Simulation summary

InTe, atomically thin sheet / r2SCAN / calculated smallest direct gap: 1.914 eV
K2S3 (space group No. 36), +2.4% uniaxial strain along [100] / evGW0@r2SCAN / calculated smallest direct gap: 3.497 eV